MgYNiCu (F4̄3m, no. 216), neutral Cu vacancy, 32-atom cell, μ_i = μ_i(pure element) by HSE06 (remark: doubtful: it includes the strain energy of another functional's geometry) -> formation energy 0.18 eV